DFT results

DD-PBE0 on HSE06 geometries predicts that the Cd_{Si} defect in alpha-quartz silica (charge +1, spin 3/2, about C1 symmetry, nucleus: Si with 4 O at 1.60 to 1.67 Å, 1.67 Å from the atom with the most spin) (remark: a lower, rearranged state exists) has a Voronoi spin population of the atom of 0.003 electrons.
PBEsol on HSE06 geometries predicts that the N_{As}-Se_{As} associate in zinc-blende gallium arsenide in F4̄3m (charge 0, spin 1/2, about Cs symmetry, nucleus: Ga with 4 As at 2.45 to 2.47 Å, 4.31 Å from the atom with the most spin, mean of 2 alike) (remark: this charge is never the stable one; the cell is far too small for this state) has a Voronoi spin population of the atom of 0.020 electrons.